First-principles data

When Te$_{Se}$ (site 1 of 2) in a sheet of Sb$_{2}$Se$_{3}$ (antimony selenide) (sublattice concentration 1/18) is calculated with PBEsol, the substitutional energy is 0.40 eV.
We ran PBEsol on Cd$_{Pd}$ (next to 6 Au and 6 Pd) in Au$_{6}$Pd$_{5}$ (C2/m) (sublattice concentration 1/15) and found that its substitutional energy is -0.91 eV.
When Pb substituting for Y in YScCS (R3m) (1 in 13) is calculated with PBEsol, the substitutional energy is 4.28 eV.
We ran SevenNet-0 (machine-learned potential) on Ge substituting for Si in Nb4ZnSi (P4/mcc) (1 in 4) and found that its substitutional energy is 0.70 eV.
We ran r²SCAN on In$_{Sn}$ in Sn$_{3}$Nb$_{2}$Zr$_{3}$ (P6$_{3}$/mcm) (sublattice concentration 1/12) and found that its substitutional energy is 0.50 eV.
We ran PBEsol on Ba substituting for K in KCuS (P63/mmc) (1 in 8) and found that its substitutional energy is -0.20 eV.
We ran r²SCAN on Tl$_{In}$ (10-fold site) in In$_{11}$Sr$_{3}$ (C2/m) (sublattice concentration 1/22) and found that its substitutional energy is 0.18 eV.
We ran PET-OMat-S (machine-learned potential) on In$_{Cd}$ (site 1 of 5) in ZnCd$_{5}$S$_{5}$Te (P3m1) (sublattice concentration 1/20) and found that its substitutional energy is 0.58 eV.
When Se$_{Br}$ in RuK$_{2}$Br$_{6}$ (Fm$\bar{3}$m) (sublattice concentration 1/24) is calculated with PET-OMat-S (machine-learned potential), the substitutional energy is 1.19 eV.
When Mo$_{Ru}$ in CsCl-type ruthenium aluminide (sublattice concentration 1/16) is calculated with PBEsol, the substitutional energy is 1.14 eV.
When Au$_{Al}$ in beta1-AlCu$_{3}$ (Fm$\bar{3}$m) (sublattice concentration 1/8) is calculated with vdW-DF2 (remark: doubtful: it includes the strain energy of another functional's geometry), the substitutional energy is 0.88 eV.
When Zn$_{Ge}$ in beta-molybdenum digermanide (sublattice concentration 1/18) is calculated with PET-OMat-S (machine-learned potential), the substitutional energy is 0.51 eV.
When Mo$_{Ta}$ (next to 3 Ge, 5 Si, 2 Ta and 2 Ti) in Ti$_{6}$Ta$_{2}$Si$_{5}$Ge$_{3}$ (Pm) (sublattice concentration 1/4) is calculated with HSE06 (remark: doubtful: it includes the strain energy of another functional's geometry), the substitutional energy is 0.51 eV.
When Pd$_{Ag}$ in InAgNi$_{4}$ (F$\bar{4}$3m) (sublattice concentration 1/4) is calculated with r2SCAN+SOC (remark: not the ground state; doubtful), the substitutional energy is -0.68 eV.
When a tin substitutional on aluminum (Sn_Al) (site 4 of 4) in WMoCuAl9 (P312) (sublattice concentration 1/27) is calculated with r2SCAN+D3(BJ), the substitutional energy is 0.99 eV.
When Y$_{Mo}$ in D019 Ir$_{3}$Mo (sublattice concentration 1/6) is calculated with PBEsol, the substitutional energy is -0.31 eV.